DFT results

crystal & space group & system & theory & remark & result \\
\hline
(001)-oriented ordered Ga$_{0.25}$Al$_{0.75}$N surface & Pm & - & r2SCAN & - & specific surface energy 2.2 J/m^2 \\
SnCuLa$_3$Se$_7$ & P6$_3$ & - & AMSET (on r²SCAN's bands) & - & μ$_e$ in the photovoltaic cell 13.8 cm2/V·s; hole mobility in the cell 8.7 cm2/V·s \\
Ba$_6$N$_3$Br$_2$F & C2/m & - & r2SCAN & - & total magnetic moment per atom 0.0 μB per atom \\
BeCdGe2As4 & I-4 & - & r²SCAN+rVV10 & - & B$_0$ 70 GPa \\
HgCu$_2$SiSeS$_3$ & Cm & - & HSE06 & - & K$_{HSE06}$ 70 GPa; HSE06 shear modulus G 29 GPa; HSE06 Young's modulus 77.5 GPa \\
ZnYPO & R$\bar{3}$m & - & a photovoltaic cell's simulation (drift-diffusion, with HSE06's gap and AMSET on r²SCAN's bands) & - & η$_{cell}$ under solar irradiation 7 %; fill factor (FF) under sunlight 70 %; short-circuit current per unit incident power under solar illumination 89 mA/W; open-circuit voltage under solar illumination 1.13 V \\
(100)-oriented zinc-blende Ge$_{0.5}$Si$_{0.5}$ surface & F$\bar{4}$3m & - & r2SCAN & may be polar & specific surface energy 1.3 J/m^2 \\
VFeCo4Ga2 & R-3m & - & r²SCAN+DMFT at 600 K with a fixed double counting, paramagnetic & - & PM-state E$_{gap}$ (DMFT) 0.0 eV; instantaneous local moment (DFT+DMFT) 2.789 Bohr magnetons; local magnetic moment at long times in dynamical mean-field theory 2.59 Bohr magnetons \\
(01$\bar{1}$2)-oriented ZrCs$_2$F$_6$ surface & P$\bar{3}$m1 & - & r2SCAN & - & specific surface energy 0.2 J/m^2 \\
Sr3NiNb2O9 & P-3m1 & - & r2SCAN & - & B$_0$ 160 GPa \\
Pt$_2$LaSi$_2$ & P4/nmm & - & r2SCAN & - & ρ 10.63 g cm⁻³; ΔE vs. competing phases -83 meV per atom; crystal binding energy relative to isolated atoms 6.11 eV/atom; N(E$_F$) 0.49 per eV per atom \\
(301)-oriented Pt$_2$Rh$_4$Ce$_2$B surface & I4/mmm & - & r2SCAN & - & specific surface energy 1.9 J/m^2 \\
Cd$_3$Mg$_2$TeS$_4$ & Cmc2$_1$ & - & r2SCAN & - & shear modulus 18 GPa; Young's modulus 48 GPa \\
GaCu$_3$S$_4$ & I$\bar{4}$2m & - & r2SCAN & - & cell volume per atom 18 Å^3/atom \\
InBiO$_2$ & P6$_3$/mmc & - & r²SCAN+rVV10 & - & B$_0$ 130 GPa \\
TiCrBr$_6$ & P$\bar{3}$1c & element: Cr & PBEsol+U+V (U and V by linear response) & - & energy gap at the PBEsol+U+V level 1.74 eV \\
SmFe2Al & Pmma & (001) surface & r2SCAN & - & specific surface energy 1.0 J/m^2 \\
ilmenite-type TiZnO$_3$ & R$\bar{3}$ & - & DD-r²SCANH with spin-orbit coupling & - & E$_g$^dir − E$_g$ (DD-r2SCANH) 0.02 eV \\
ZnNi$_{10}$P$_3$ & P$\bar{3}$m1 & - & r2SCAN & - & formation energy -0.4 eV/atom \\
Ca$_2$Na & P4/nmm & - & r2SCAN & - & ρ 1.39 g cm⁻³; ΔE vs. competing phases 25 meV per atom; crystal binding energy relative to isolated atoms 1.72 eV/atom; N(E$_F$) 0.84 per eV per atom \\
NbKS$_2$ & P6$_3$/mmc & - & r2SCAN & - & total magnetic moment per atom 0.0 μB per atom \\
DyFeAl$_4$ & No. 51 & - & r2SCAN & 4f moments left out & total magnetic moment per atom 0.0 μB per atom \\
LiBH3 & C2/m & - & r2SCAN & - & calculated bandgap 5.5 eV \\
(21$\bar{3}$2)-oriented Al$_3$Zr$_5$N surface & P6$_3$/mcm & - & LDA & - & electron work function 3.8 eV \\
HfMgO$_3$ & R3c & - & G₀W₀@r²SCAN, before the exciton & - & one-shot GW bandgap before subtracting the exciton binding energy 7.66 eV \\
GaAg$_2$BO$_4$ & I$\bar{4}$ & - & r2SCAN & - & cell volume per atom 11 Å^3/atom \\
(010)-oriented Co$_5$BaAs$_3$ surface & Cmcm & - & r2SCAN & - & electron work function 3.1 eV \\
ZnFeO(PO4) & Cc & - & r²SCAN+U & - & cell volume per atom 12 Å^3/atom \\
Hf4BN2 & Imma & - & r2SCAN & - & B$_0$ 201 GPa \\
WPb$_2$O$_5$ & C2/m & - & r²SCAN+U & - & cell volume per atom 18 Å^3/atom \\
Y2Ge3 & Immm & - & r2SCAN & - & calculated bandgap 0.0 eV \\
InCa$_2$N & Cmcm & - & r2SCAN & - & B$_0$ 48 GPa \\